Calculated properties

Si-C scission in SiF3-CH2F by H3O⁺-mediated hydrolysis in water, modelling a low-k film before or after plasma exposure, associative pathway, 3 additional explicit waters, etchant concentration 1 mol/L by ωB97M-V/SMD//B3LYP-D4 (remark: this method missed its lab check; probably too high, as the hydronium must stay beside the bond) → maximum Gibbs energy rise from the reactants or any minimum to a later transition state at 25 °C 169.9 kJ mol⁻¹, log10 of the Eyring rate constant per bond (s⁻¹) at 25 °C and 1 M etchant -17.0, log_10 of the per-bond second-order Eyring rate constant (M⁻¹ s⁻¹) at 25 °C in the dilute limit -17.0
W (space group Im-3m), ordered alloy with Pt on 1 of 16 W sites, neutral W15Pt cell of symmetry Pm-3m by r2SCAN (remark: good to about 1 Å³) → misfit volume per Pt solute atom with respect to the pure host -0.1 Å3
Si, Sb_Si-C_i associate, ground-state configuration in each charge state by HSE06 → relaxation volume for q = +1, EF at the VBM 20.4 Å3, V_rel (q = +1, EF = CBM) 17.6 Å3, min. slope of formation energy vs. (001) biaxial tensile strain across orientational variants of the defect, q = +1, EF = VBM -243 meV/%, (dE_f/dε_∥)_max over orientations, (001) biaxial strain, tension positive, q = +1, EF = E_VBM 15 meV/%, minimum ∂E_form/∂ε over orientations, uniaxial tension along [110] with lateral relaxation, charge state +1, Fermi level at Ev -124 meV/%, max. dE_f/dε over orientations (uniaxial stress ∥ [110], tensile ε > 0, q = +1, EF = E_VBM) 48 meV/%
α-quartz SiO2, Al_Si-Al_Si associate, ground-state configuration in each charge state by HSEsol (remark: not checked against measurements) → relaxation volume of the defect with charge 0 25.1 Å3, slope of the defect formation energy versus biaxial strain in the (001) plane (tensile positive) for charge state 0 -136 meV/%, lowest slope of formation energy vs. tensile strain among defect orientations, uniaxial stress along [100], charge 0 -86 meV/%, strain derivative of the defect formation energy for uniaxial stress along [100] (tensile strain positive), charge state 0, maximum over defect orientations -18 meV/%
deprotonation of [Pt(C2H8N2)(H2O)2]²⁺ in water to give [Pt(C2H8N2)(OH)(H2O)]⁺ and H⁺, ligand, in any protonation state: ethylenediamine by PBE0-D3(BJ)/SMD//B3LYP-D4 with 12 explicit outer waters (remark: the same calculation in ωB97M-V/SMD missed its lab check; the method's mean absolute error on like measurements is 2.2 log units) → pKa value at 25 °C 4.0
N on O's site with added H near the interface of amorphous Al2O3 on ZnO(11-20), within ZnO, 2.3 Å from interface no. 1 by HISS (remark: one site in one model; not checked against measurements) → energy required to remove the H atom to a free neutral atom at fixed defect charge +2 3.54 eV, energy required to remove the H atom to a free neutral atom at fixed defect charge 0 4.21 eV, binding energy relative to an isolated H atom with the Fermi level at midgap of ZnO (positive = bound) 3.95 eV, H binding energy relative to the gas-phase atom (positive when bound, electron chemical potential at the ZnO CBM) 2.92 eV
cubic diamond (C), Os_C defect, charge +1, spin 1/2, about D2d symmetry, nucleus: C with 4 C at 1.52 to 1.56 Å, 2.58 Å from the atom with the most spin, mean of 4 alike by HSE06 → ¹³C hyperfine A-tensor eigenvalue closest to zero 32.5 MHz, ¹³C hyperfine tensor eigenvalue with the second-largest absolute value 32.6 MHz, ¹³C hyperfine tensor eigenvalue with the largest absolute value 45.0 MHz, core-polarization contribution to the ¹³C isotropic hyperfine coupling constant -3.33 MHz
a-In–Ga–Zn–O with cation ratio In:Ga:Zn = 1:3:6, O atom (bonded to 1 Ga and 3 Zn at 1.88 to 2.04 Å), quenched structure 7, no defects by r2SCAN (remark: such values missed their lab check; a learned potential made the glass) → electric quadrupole coupling constant C_Q of the O-17 nucleus 2.48 MHz, quadrupolar asymmetry 0.48
the reaction Ni(iPr-dad)2* → Ni(CH3CH(CH3)NCHCHNC(CH3)CH3)(iPr-dad)* + H* on Al/Ni-terminated NiAl(110) precovered with 0.6 iPr-dad per nm², 1.64 nm² cell, iPr-dad: 1,4-diisopropyl-1,4-diazabutadiene by harmonic transition-state theory on optB88-vdW//rev-vdW-DF2 (remark: the same calculation in rev-vdW-DF2 missed its lab check on clean surfaces' barriers; may be too fast, as any rise to the separated fragments isn't counted) → log10 of the forward rate constant in s⁻¹ at 200 °C 4.7, log10 of the forward rate constant in s⁻¹ at 300 °C 6.0, log10 of the forward rate constant in s⁻¹ at 400 °C 6.8
monoclinic HfO2 (space group P2_1/c), Lu_Hf-Y_Hf associate, charge -1, spin 1/2, about C1 symmetry, nucleus: O with 2 Hf at 2.00 to 2.09 Å and 1 Lu at 2.16 Å, 2.78 Å from the atom with the most spin by HSE06 (remark: this charge is never the stable one) → p-orbital spin population in the atom's PAW sphere 0.031 electrons
short-circuited TiN(111)/Al0.67Sc0.33N(0001)/TiN(111) capacitor with a wurtzite film and Ti-terminated electrodes, 8 cation planes thick, ordered alloy with zigzag chains of the rarer cation, rock-salt TiN strained to fit the film, abrupt single-domain model, with 1/3 H added for each outermost cation at its top interface, at the bottom electrode by PBEsol with a finer k-mesh on r2SCAN+rVV10 geometries (remark: the same calculation in r2SCAN+rVV10 missed its lab check; the electrode is strained by up to 5.6%; includes any change in the interface's bonding) → electron barrier change ΔΦn upon polarization switching (away from the electrode minus toward it) -1.00 eV
α-quartz GeO2 (space group P3121), Mg on Ge's site, net spin 4 μB at charge +2 and 3 μB at charge +1, in a metastable form at charge +1 by DD-r2SCAN (remark: it has rearranged away from the named sites; the same atoms are lower as another defect; the spin is unsure) → mass-weighted structural difference ΔQ = (Σ mi ΔR_i²)^½ between charge states +2 and +1 3.17 amu^½ Å, max. atomic displacement, +2/+1 0.25 Å